First-principles data

Compound & Space group & System & Theory & Electron affinity [eV] \\
\hline
InAl$_{2}$P$_{3}$(010) & Cc & 5.9 Å slab & DFT (PBEsol) & 4.9 \\